DFT results

Q: What does bond-order (force field) give for trigonal CdZnTe2 (P3m1, no. 156) (-2.4% biaxial strain in the (0001) plane, other dimensions held)?
A: The wavenumber of the lowest-lying optical phonon at the Brillouin zone centre (negative if imaginary) is 61.54 cm-1.